r²SCAN+U gives Cs2Ni(SO4)2·6H2O (space group P21/c) a closest H–O contact distance of 0.98 angstrom, a closest S–O contact distance of 1.48 angstrom, a closest Ni–O contact distance of 2.04 angstrom and a closest Cs–O contact distance of 3.05 angstrom. r²SCAN shifted to the HSE06 gap gives rhombohedral As₂BaIn₂O₇ (space group R32, No. 155) an ordinary index n_o at 589 nm (E ⊥ c) of 1.81 and a real part of the refractive index for E ∥ c at 589 nm of 1.75. DFT-r2SCAN gives hexagonal Fe₃Hf₂Sn (space group P6₃/mmc, No. 194) a smallest iron–iron separation d_min of 2.39 angstrom, a closest Fe–Sn contact distance of 2.63 angstrom and a closest Hf–Fe contact distance of 2.99 angstrom. r²SCAN+rVV10 predicts that triclinic Cl₈CsH₂Pa (space group P-1, No. 2) has a splitting of the top two valence bands of 0.00 eV.